DFT results

r²SCAN+rVV10 predicts that the ligand transfer F* + Al(CH3)3 → CH3* + AlF(CH3)2, which hands CH3 to a top Al atom (originally bonded to 2 O and 2 F; already with 1 CH3 in place of as many F) on fluorinated α-Al2O3(0001), θ(F) = 10.2 nm⁻² (1.37 nm² supercell) (remark: the ligand ends on another atom; the starting surface has a lower form) has a product-state C-Al distance between the atoms intended to bond of 4.84 Å. r²SCAN+rVV10 gives the ligand transfer F* + AlCl(CH3)2 → CH3* + AlFCl(CH3), which hands CH3 to a top Al atom (originally bonded to 5 F; already with 1 CH3 in place of as many F) on (01-12) surface of α-AlF3 at its pentacoordinate site (1.92 nm² supercell) (remark: the ligand ends on another atom) a product-state C-Al distance between the atoms intended to bond of 3.83 Å.